slab model of the orthorhombic Pca21 ZrO2 (111) surface (free-standing, 5 cation layers), polar axis c, with 1 HCl taken up on each face per 46 Å² cell by r2SCAN+rVV10 (remark: the same calculation in HSE06 missed its lab check; it may have no barrier to the lower form; sensitive to the arrangement of H; only metastable; the k-mesh can miss a band edge) → ionisation energy (from the bulk band edge, polarization's positive face) 6.44 eV, ionisation energy (from the bulk band edge, polarization's negative face) 8.95 eV